| Compound | Space group | Case | Method | Substitution energy [eV] |
|---|---|---|---|---|
| trigonal Al6As3P2Sb | P3m1 | tellurium-for-arsenic substitution (site 3 of 3), 1 of 12 replaced | r²SCAN+D4 | 1.5 |
| Ti | P6/mmm | Mn substituting for Ti (11-fold site), 1 in 36 | PBEsol | 0.1 |